Simulation summary

| crystal | space group | case | theory | remark | defect formation energy [eV] |
|---|---|---|---|---|---|
| W3CoB3 | Cmcm | neutral vacant B site (Va_B) (9-fold site), 42-atom host supercell, chemical potentials taken from the elemental phases | DFT-PBEsol | - | 1.56 |
| MnPdAl2 | P4/mmm | neutral antisite Mn on the Pd sublattice (Mn_Pd), 32-atom host supercell, chemical potentials taken from the elemental phases | DFT-PBEsol | - | 1.67 |
| Au14AgAl | P4/mmm | neutral Al-on-Au antisite (site 3 of 5), 32-atom cell, from the pure elements | DFT-PBEsol | - | -0.93 |
| Zr2MnPt9 | P4/mmm | neutral Zr-on-Pt antisite (site 1 of 4), 24-atom cell, from the pure elements | SevenNet-0 (machine-learned potential) | - | -1.29 |
| MgCd2HgTe4 | Amm2 | neutral vacant Mg site (Va_Mg), 32-atom host supercell, chemical potentials taken from the elemental phases | PET-OMAD-S (machine-learned potential) | - | 3.03 |
| Au2AgSn | P4/mmm | neutral vacant Au site (Va_Au), 32-atom host supercell, chemical potentials taken from the elemental phases | vdW-DF-cx | doubtful: it includes the strain energy of another functional's geometry | 1.00 |
| TiMoSe4 | Cm | neutral Se-on-Mo antisite, 36-atom cell, from the pure elements | r2SCAN+D3(BJ) | - | 2.91 |
| YScCSe | P6_3mc | neutral Y self-interstitial (Y_i), 32-atom host supercell, chemical potentials taken from the elemental phases | MS1 | doubtful: it includes the strain energy of another functional's geometry | 5.67 |
| Zn6S5Se | C2 | neutral Se interstitial, 36-atom cell, from the pure elements | r2SCAN+D4 | doubtful: it includes the strain energy of another functional's geometry | 2.45 |
| Ca2La4As3N2 | I4/mmm | neutral antisite As on the N sublattice (As_N), 33-atom host supercell, chemical potentials taken from the elemental phases | DFT-HSE06 | doubtful: it includes the strain energy of another functional's geometry | 2.43 |
| CaPt3P | Pm | neutral vacant Pt site (Va_Pt) (9-fold site), 30-atom host supercell, chemical potentials taken from the elemental phases | DFT-HSE06 | doubtful: it includes the strain energy of another functional's geometry | 1.33 |
| Ge5Si2C | Pm | neutral interstitial F atom (F_i), 32-atom host supercell, chemical potentials taken from the elemental phases | DFT (LDA) | doubtful: it includes the strain energy of another functional's geometry | -2.27 |